First-principles data

r²SCAN+rVV10 gives Mn1 Ni4 (Cmmm, no. 65) a volume of 11 Å3/atom.
r²SCANh predicts that Cu16MgZn7Si8S32 (Cm) has a formation energy per atom of -0.7 eV/atom.
r²SCAN predicts that the (001) surface of BaLa17Sc6O36 (P1) has an E_surf of 1.0 J/m2.
HSEsol predicts that Ca1 Cd3 Te12 Zn8 (P1, no. 1) has a net magnetization of 0.0 μB per atom.
r²SCAN predicts that beta-CsPbIBr₂ has a bulk modulus B of 19 GPa.
r²SCAN predicts that MnCo5 (P-3m1) has a shear elastic modulus of 101 GPa and a Young's modulus (Y) of 256 GPa.
r²SCAN gives L21 Co₂VSn a theoretical energy gap of 0.0 eV.
DD-r²SCANH with spin-orbit coupling gives elpasolite-type (NH₄)₂NaGaF₆ a difference between the lowest direct and fundamental band gaps (E_dir − E_g) in DD-r2SCANH of 0.00 eV.